According to r2SCAN+U, CrF6K2Li (Fm-3m, cubic) has a shear modulus of 31 GPa and a Young's modulus of 79 GPa.

At the r2SCAN meta-GGA level, N6Ti2W3 (P6322, hexagonal) shows a density of 10.71 g/cm³, an energy above competing phases of 45 meV/atom, a cohesive energy of 6.70 eV/atom and a states at Fermi level of 0.10 per eV per atom.

Experimentally, CrO3 (Ama2) has an optical gap of 2.0 eV (crystalline). At the an optimally tuned hybrid level, CrO3 (Ama2, orthorhombic) shows a calculated band gap of 3.82 eV.

At the r2SCAN meta-GGA level, BiHf2LuPt3Sn2(010) (Cmc21, orthorhombic) shows a work function of 3.60 eV.

According to r2SCAN meta-GGA, Au2C2SiTi4 (R3m, rhombohedral) has a density of 8.47 g/cm³, an energy above competing phases of 94 meV/atom, a cohesive energy of 5.74 eV/atom and a states at Fermi level of 0.43 per eV per atom.

According to r2SCAN meta-GGA, B2FeSc(201) (Pnma, orthorhombic) has a surface energy of 2.63 J/m².

According to r2SCAN+rVV10, B5Hf2MgNaTb (P-3m1, trigonal) has a density of 7.19 g/cm³, an energy above competing phases of 44 meV/atom and a states at Fermi level of 0.25 per eV per atom.

According to r2SCAN meta-GGA, Co2Fe3Si3 (P63/mcm, hexagonal) has a net moment of 0.91 μB per atom.

At the r2SCAN meta-GGA level, ZrCuSiAs-type LaZnAsO (P4/nmm) shows a bulk modulus of 75 GPa.

At the r2SCAN meta-GGA level, BiCa2O6Ta (R3, rhombohedral) shows a bulk modulus of 120 GPa.

At the r2SCAN meta-GGA level, Ba4Nb3O12 (P63mc, hexagonal) (remark: the magnetic order is undecided) shows a net moment of 0.05 μB per atom.

According to r2SCAN meta-GGA, FeIr2Zn2 (I4/mmm, tetragonal) has a net moment of 0.00 μB per atom.

At the DFT (PBEsol) level, CaO2Y (P4/mmm, tetragonal) shows a bulk modulus of 143 GPa.

At the r2SCAN meta-GGA level, SSiZr (P4/nmm, tetragonal) shows a net moment of 0.00 μB per atom.

At the r2SCAN+rVV10 level, HfGe2O6 (C2/c) shows a net moment of 0.00 μB per atom.

According to r2SCAN meta-GGA, Hf7O16Te (P21, monoclinic) has an energy of formation of -3.44 eV per atom.